Calculated properties

CsKCl2 (R-3m), -0.5% biaxial strain in the (0001) plane by PBEsol => low-frequency dielectric constant 5.7
inverse perovskite LiBaF3, +4.5% shear, axes [110] and [001] by PBEsol => low-frequency dielectric constant 15.5 [measured: unstrained LiBaF3 (cubic, Pm-3m): static permittivity = 11.71]
GaInO3 (R3c) by PBEsol => low-frequency dielectric constant 14.9
ordered Rb0.5K0.5Cl (P4/mmm), uniaxially strained by +1.5% along [100], zero transverse strain by r2SCAN => low-frequency dielectric constant 5.3
half-Heusler ZrNiGe (F-43m) by PBEsol (remark: doubtful) => low-frequency dielectric constant 25.2
Al3P2As (P3m1), uniaxially strained by -3.6% along [0001], zero transverse strain by PBE => low-frequency dielectric constant 10.6
ZnO (F-43m), -3% biaxial strain in the (110) plane by PBEsol (remark: doubtful) => low-frequency dielectric constant 10.9 [measured: unstrained ZnO (P63mc): static permittivity = 8.2 (infrared value, clamped)]
ZrSiO4 (Cmmm) by PBEsol => low-frequency dielectric constant 27.9 [measured: ZrSiO4 (tetragonal, I41/amd): static permittivity = 12]
ZrSiC2 (R3m) by PBEsol (remark: doubtful) => low-frequency dielectric constant 20.8
InGa3Al2N6 (P-4m2), +3% biaxial (001) strain at constant perpendicular cell length by PBE (remark: doubtful) => low-frequency dielectric constant 12.0
LiSbO3 (R-3) by PBEsol => low-frequency dielectric constant 10.4
TiO2 (Pnma), ε_biax = -1.5% in the (001) plane by PBEsol => low-frequency dielectric constant 12.5 [measured: unstrained TiO2 (phase not stated): static permittivity = 100 (typical value)]
hexagonal GaN by r²SCAN+D3(BJ)-ATM => low-frequency dielectric constant 9.8 [measured: static permittivity = 9 (300 K)]
ordered MgSe0.75Te0.25 (P3m1), -0.8% [1-100] uniaxial strain by PBEsol => low-frequency dielectric constant 7.6
CdI2-type HfS2 by PBE+D3(BJ) => low-frequency dielectric constant 30.1 [measured: static permittivity = 23.1 (in the basal plane, infrared reflectivity)]
In3ScAl2N6 (P31m), -2.4% [11-20] uniaxial strain by PBE (remark: doubtful) => low-frequency dielectric constant 11.8
ordered NaCl0.8Br0.2 (R-3m) by PBEsol => low-frequency dielectric constant 6.1
InGa3AlP5 (R3m), ε_biax = +2.25% in the (0001) plane by PBEsol (remark: doubtful) => low-frequency dielectric constant 13.1
tetragonal YOCl (P4/nmm) by r2SCAN => low-frequency dielectric constant 16.2
MgCd2ZnS4 (P3m1), ε_biax = +1.5% in the (0001) plane by PBEsol => low-frequency dielectric constant 9.0
AlInO3 (R-3) by PBEsol => low-frequency dielectric constant 12.1
Tl2As2TiS6 (P-3) by PBE (remark: doubtful) => low-frequency dielectric constant 31.4
NaBaCeAsO6 (F-43m), ε_biax = -1.5% in the (001) plane by PBEsol => low-frequency dielectric constant 33.1
ordered Ga0.25Al0.75N (P3m1) by PBEsol => low-frequency dielectric constant 9.0